compound  symmetry  case  functional  remark  result
Ag1 Au1 Zn2  P4/mmm, no. 123  -  GGA-PBEsol  -  reflectance at 589 nm 65.73 %; refractive index at 589 nm 1.386; extinction coefficient at 589 nm 3.238; refractive index at 193 nm 1.162; extinction coefficient at 193 nm 1.319
Ba2 Bi1 O6 Ta1  R-3, no. 148  at 2 GPa  G0W0+BSE  -  reflectance at 589 nm 17.81 %; refractive index at 589 nm 2.460
W2MoS2Se2Te2  P3m1  +3% biaxial strain in the (0001) plane, other dimensions held  r2SCAN+D3(BJ)  -  reflectance at 589 nm 37.02 %; refractive index at 589 nm 3.858; extinction coefficient at 589 nm 0.950; refractive index at 193 nm 1.722; extinction coefficient at 193 nm 1.891
Fe1 Ga5 Nb1  P4/mmm, no. 123  on the lattice of ZrFeGa5  GGA-PBEsol  -  reflectance at 589 nm 48.51 %; refractive index at 589 nm 3.168; extinction coefficient at 589 nm 2.691; refractive index at 193 nm 1.109; extinction coefficient at 193 nm 2.959
Ag1 Cl4 Cu2  P-42m, no. 111  at 1 GPa  r²SCAN  -  reflectance at 589 nm 4.563 %; refractive index at 589 nm 1.532; extinction coefficient at 589 nm 0.099; refractive index at 193 nm 2.189; extinction coefficient at 193 nm 0.349
Pb4SSe2Te  Fmmm  -  GGA-PBEsol  -  reflectance at 589 nm 61.64 %; refractive index at 589 nm 5.972; refractive index at 193 nm 1.346; extinction coefficient at 193 nm 1.382
Ru1 Si1 Zr1  P-62m, no. 189  -  r²SCAN  doubtful: the k-mesh, or the interpolation on it, may be too coarse  reflectance at 589 nm 54.01 %; refractive index at 589 nm 4.288; extinction coefficient at 589 nm 3.054
NbAl3  Pm-3m  -  DFT-LDA  -  reflectance at 589 nm 52.87 %; refractive index at 589 nm 2.063; extinction coefficient at 589 nm 2.851; refractive index at 193 nm 1.571; extinction coefficient at 193 nm 3.192
tetracobalt nitride  Pm-3m, no. 221  at 4 GPa  r²SCAN  -  reflectance at 589 nm 55.07 %; refractive index at 589 nm 2.480; extinction coefficient at 589 nm 3.157; refractive index at 193 nm 1.641; extinction coefficient at 193 nm 1.776
hexagonal strontium nickelate  -  at 9 GPa  GGA-PBEsol  doubtful: two programs disagree under PBEsol  reflectance at 589 nm 41.10 %; refractive index at 589 nm 3.924; extinction coefficient at 589 nm 1.550; extinction coefficient at 193 nm 1.113
Ag1 Br2 Cs1 I1  I4/mmm, no. 139  -  TASK  -  reflectance at 589 nm 30.36 %; refractive index at 589 nm 0.629; extinction coefficient at 589 nm 0.979; refractive index at 193 nm 1.777; extinction coefficient at 193 nm 0.400
Al1 Cr1 Fe1 Ru1  F-43m, no. 216  -  TM  -  reflectance at 589 nm 68.21 %; refractive index at 589 nm 5.714; extinction coefficient at 589 nm 5.178; refractive index at 193 nm 1.018; extinction coefficient at 193 nm 1.977
Al2 Se1 Te1 Zr2  P4mm, no. 99  -  OFR2  -  reflectance at 589 nm 58.59 %; refractive index at 589 nm 2.734; extinction coefficient at 589 nm 3.531; refractive index at 193 nm 1.352; extinction coefficient at 193 nm 2.507
AgGaO2  Pna21  +1% biaxial strain in the (100) plane, other dimensions held  GGA-PBEsol  -  reflectance at 589 nm 15.64 %; refractive index at 589 nm 2.222; extinction coefficient at 589 nm 0.393; refractive index at 193 nm 1.917; extinction coefficient at 193 nm 0.720
As1 Ga1 In1 Sb1  Pmm2, no. 25  -  TPSS  -  reflectance at 589 nm 39.62 %; refractive index at 589 nm 3.740; extinction coefficient at 589 nm 1.519; refractive index at 193 nm 0.832; extinction coefficient at 193 nm 2.188
Cr1 H4 I2 O2  Pmna, no. 53  at 2.5 GPa  rev-vdW-DF2  -  reflectance at 589 nm 14.33 %; refractive index at 589 nm 2.209; extinction coefficient at 589 nm 0.129; refractive index at 193 nm 2.196; extinction coefficient at 193 nm 0.972